1. Sr2PtAgAl4 (space group Amm2): r²SCAN L* (CIELAB colour) 73, CIE 1976 a* coordinate 4, b* coordinate in CIELAB colour space -2, CIELAB chroma 4
2. ScNiPd (space group C2/m, monoclinic): r²SCAN L* (CIELAB colour) 78, CIE 1976 a* coordinate 1, b* coordinate in CIELAB colour space 1, CIELAB chroma 2